Simulation summary

According to r²SCAN, WNb3C4 (space group P-6m2) has a resistivity from phonons at 300 K (in the basal plane) of 54.84 μΩ cm, a resistivity from phonons at 300 K (along c) of 63.07 μΩ cm, an electron-phonon coupling constant λ of 1.335 and an electrons' mean free path at 300 K of 1.719 nm.